Calculated properties

gas-phase ion-pair formation e⁻ + Sn(OEt) → Sn⁻ + OEt⁺ (rearranged) + e⁻ by PBE0-D3(BJ)//ωB97X-D3(BJ) (remark: not checked against measurements) → 0 K thermochemical threshold energy 8.14 eV